DFT results

[rVV10] rhombohedral RuLi2Cl6 (space group R-3, no. 148): magnetic moment = 0.22 μB per atom